Calculations on Al3Rh5 [Cmmm, #65] ((010) in-plane biaxial strain of -1%) with hybrid DFT (HSE06) yield an average volume per atom of 13.2 Å^3/atom.
With MVS, we obtain for CrN [I4/mmm, #139] ((110) in-plane biaxial strain of +1%) a magnetic moment per atom of 0.00 μB/atom.